Formula  Symmetry  Theory  Remark  Result
B₃BeW₄  Pmm2, #25  DFT (r2SCAN)  -  mean Bader basin volume (W) 13.9 Å³; mean Bader basin volume (Be) 1.9 Å³; mean Bader basin volume (B) 9.0 Å³
F₉Hg₂Rb₃  P3̄m1, #164  DFT (r2SCAN)  -  mean Bader basin volume (Rb) 26.1 Å³; mean Bader basin volume (Hg) 15.2 Å³; mean Bader basin volume (F) 16.4 Å³
MgZn3Sb3  R-3  DFT (r2SCAN)  -  bulk modulus 42 GPa
Cu₂Ir₇LaY₂  R3̄m, #166  DFT (r2SCAN)  -  volume 17.3 Å³/atom
Cu₂O₅Se  C2/m, #12  hybrid DFT (HSE06)  -  computed least direct gap 3.32 eV
As₄Fe₅Ti₃  Pm, #6  DFT (r2SCAN)  -  mean Bader basin volume (Ti) 10.4 Å³; mean Bader basin volume (Fe) 12.2 Å³; mean Bader basin volume (As) 19.1 Å³
La6BiAs2S3  C2/m  r²SCAN+rVV10  metallic, and in good metals electrons carry most of the heat  bulk over shear modulus 1.76; longitudinal sound speed 4.54 km/s; transverse sound speed 2.58 km/s; mean sound speed 2.87 km/s; Debye temperature 280 K; minimum lattice thermal conductivity 0.58 W/(m K)
Ga₈Pt₆Zn  R3̄, #148  DFT (r2SCAN)  -  field gradient Vzz (Zn) 7.55 ×10²¹ V/m²; field gradient's asymmetry (Zn) 0.00; quadrupole coupling size (Zn) 22.3 MHz; highest NQR line (Zn) 6.68 MHz